First-principles data

[PET-OMAD-S (machine-learned potential)] BaPd2Si (P63/mmc): lowest optical phonon at the zone centre (negative if imaginary) = 32.50 cm⁻¹
[rev-vdW-DF2] SbI2 (C2/m, no. 12): shear modulus (Hill average) = 6.33 GPa, Young's modulus (Hill average) = 16.58 GPa, Poisson's ratio (Hill average) = 0.309
[LAK] WMo2O8 (P-3m1, no. 164): reflectance at 589 nm = 29.07 %, refractive index at 589 nm = 1.038, extinction coefficient at 589 nm = 1.304, refractive index at 193 nm = 1.915, extinction coefficient at 193 nm = 1.149
[rVV10] Nb2Sn3S10 (C2/m, no. 12), sheared by +1.5% between the [010] and [100] axes: hole mass (harmonic mean over directions) = 1.473 m_e, energy relative to the unstrained cell = -1.792 meV/atom, shear stress = 0.411 GPa